DFT results

a polar o-phase (Pca21) HfO₂ (001) film with 6 layers of metal ions and vacuum on both sides (P ∥ c, F⁻(ads) on the P+ face and H⁺(ads) on the P− face, 1 of each per 26 Å² cell) was studied in PBEsol on r²SCAN+rVV10 geometries (remark: not checked against measurements; rough, as the bare film leaves this phase), where its energy change from the bare film (per pair of charges put on the faces, taking up HF, negative if favorable) equals -0.941 eV.

an interstitial O₂ molecule in a-InGaO with In:Ga = 1:1 (void-adjacent site where it sits as triplet O₂ in charge state 0, neither O bonded to a metal, E_F at the CBM, relative to O₂ gas) was studied in HISS (remark: a learned potential made the glass; not checked against measurements, and a related check on crystals missed; without dispersion; one site in one model), where its formation energy (charge 0) equals 1.12 eV, its formation energy (charge -1) equals 0.04 eV and its formation energy (charge -2) equals -1.42 eV.

Within optB88-vdW//rev-vdW-DF2, the reaction Ni(CH2CHCH2)(Cp)* → Ni(CH2CHCH2)* + (Cp)* on Al/Ni-terminated NiAl(110) precovered with 12.8 Al per nm² (surface cell area 0.94 nm²) (remark: the same calculation in rev-vdW-DF2 missed its lab check on clean surfaces' barriers; DFT didn't follow the whole path; it binds differently on the clean surface; the clean surface's value is doubtful) is found to have an energy of the transition state less that on the clean surface, both relative to the gas of -1.02 eV.

Within HSE06 on r²SCAN geometries, an O atom (bonded to 1 Ga and 2 Zn; 1.67 Å from the defect) at interstitial H (charge -1; as a hydroxyl; nearest metals Zn at 2.4 Å, Ga at 2.5 Å, Ga at 2.7 Å, Zn at 2.9 Å and Zn at 2.9 Å) in amorphous InGaZnO4 (remark: such values missed their lab check; a learned potential made the glass; it may ionize in a larger cell; metals trap two of the electrons, and in HSE06 such forms are almost never as stable as charge +1) is found to have a quadrupole coupling C_Q of ¹⁷O of 4.05 MHz.

Si dangling bond back-bonded to two Si and one O near the HfO₂/Si(001) interface (0.6 Å into the Si from interface 2, the lower (001) face of Si against HfO2, total charge +1, reaction: Si-H + H in a bond of the channel → bare Si + H2) was studied in r²SCAN + transition-state theory with a kT/h prefactor (remark: one path at one site in one model; the same calculation in HSE06 missed its lab check), where its log10 of the zero-point-corrected forward rate per second (at 125 °C) equals 0.7, its log10 of the zero-point-corrected forward rate per second (at 400 °C) equals 5.9, its log10 of the zero-point-corrected reverse rate per second (at 125 °C) equals 4.6 and its log10 of the zero-point-corrected reverse rate per second (at 400 °C) equals 8.3.

A freestanding 1.06-nm-diameter nanowire oriented along the [100] direction of tetragonal WSi₂ [I4/mmm] (wire stoichiometry W₇Si₁₄, 21 atoms in the 1D unit cell) was studied in PBEsol on rescaled r²SCAN geometries (remark: this method missed its lab check on elements' work functions), where its work function equals 4.81 eV.

The reaction MoCl5 → MoCl4* + Cl* (dissociative adsorption) on bare Si(100) showing the p(2×2) buckled-dimer structure (1.18 nm² surface cell) was studied in HSE06-D3(BJ)//r²SCAN+rVV10 (remark: not checked against measurements; its electronic state is in doubt; other bonds change too), where its reaction energy (from the separated reactants to the product) equals -5.29 eV.

La replacing Si in the TaN(001) / a-SiO₂ / TaN(001) stack with 4.0 O atoms per nm² in excess (in a-SiO₂, 3.7 Å from the outermost atomic plane of the electrode at interface 1, coordinated by 4 O, 8.0×10¹³ cm⁻²) was studied in LAK (remark: one site in one model; includes another atom's leaving its site), where its number of Bader electrons that the electrode gains from the defect equals -0.39 and its Bader charge of the La atom equals 2.28 e.